DFT results

r2SCAN+U predicts that KNi2Al2SbSi2O12 (space group C2) has a formation energy from the elements of -2.5 eV per atom.